DFT results

Ti$_{2}$Fe$_{4}$SnC in P4/mmm, biaxial ε$_{∥}$ = -3.6%, (100) plane | r²SCAN | density of states at the Fermi level 0.058 states/eV per atom | energy relative to the unstrained cell 42.00 meV/atom | mean in-plane stress, positive in tension -17.41 GPa
Ti$_{2}$TaNbSi$_{2}$Ge$_{2}$ in Pmm2, biaxial ε$_{∥}$ = +2%, (010) plane | BLYP | density of states at the Fermi level 0.506 states/eV per atom
IrPd$_{3}$ in P$\bar{6}$m2, at 2 GPa | PBE | density of states at the Fermi level 1.755 states/eV per atom
CuZnH$_{3}$ in Pm$\bar{3}$m | PBE | density of states at the Fermi level 0.223 states/eV per atom
VN in Fm$\bar{3}$m | LDA | density of states at the Fermi level 0.827 states/eV per atom | mean Fermi velocity 4.715 10⁵ m/s
ZnSiPBi in R3m | PBE+SOC | density of states at the Fermi level 0.649 states/eV per atom | mean Fermi velocity 4.779 10⁵ m/s
InBi in Pmmn, under biaxial strain of -3% in the (001) plane, other dimensions fixed | RPBE+D3 | density of states at the Fermi level 0.418 states/eV per atom
TiNbSe$_{4}$ in Cmmm | optB88-vdW | density of states at the Fermi level 0.529 states/eV per atom